Computed values

| crystal | symmetry | method | result |
|---|---|---|---|
| trigonal AsO | No. 156 | r2SCAN | net magnetization 0.00 Bohr magnetons per atom |
| TiRe4Si5 | Cmmm | r2SCAN | net magnetization 0.00 Bohr magnetons per atom |
| Pb2Co3VF12 | R3 | HSE06 | atomic volume 14.8 Å³ per atom |
| hexagonal beryllium niobium nitride Be3NbN3 | No. 187 | r2SCAN | ΔEf -1.23 eV atom⁻¹ |
| Ti5Sn17Sb2O48 | C2 | r2SCANh | ΔEf -2.11 eV atom⁻¹ |
| triclinic lanthanum thorium niobium oxide La5ThNbO12 | No. 1 | r2SCAN | atomic volume 15.9 Å³ per atom |
| cubic SrZrO3(100) surface | - | r2SCAN | surface energy σ 1.17 J/m² |
| monoclinic barium cerium titanium nitride BaCeTiN3 | No. 14 | HSE06 | calculated E_gap 1.94 eV |